Simulation summary

ordered Ta0.5Nb0.5 (P42/mmc), (001) face by DFT (r2SCAN) => work function 3.96 eV
Na2DyTcO6 (P21/c), (100) face by DFT (r2SCAN) => surface energy 0.88 J/m²
Pt5InSi (P4/mmm), (112) face by DFT (r2SCAN) => surface energy 1.64 J/m²
TcSn15Ge31Si16O (P1) by DFT (r2SCAN) => density 4.95 g/cm³, energy above competing phases 142 meV/atom, cohesive energy 3.91 eV/atom
ZrTaIr2SnSb (P-4m2) by DD-RSH-CAM with spin-orbit coupling => theoretical band gap 1.09 eV
Tl2TiO3 (Pnma) by hybrid DFT (HSE06) => theoretical least direct gap 3.01 eV
CdIn3SbTe4 (Pa-3) by r2SCAN+rVV10 => shear modulus 9 GPa, Young's modulus 24 GPa
Zn4GaAl5Se12 (P1), (10-1) face by r2SCAN+rVV10 (remark: may be polar) => surface energy 0.61 J/m²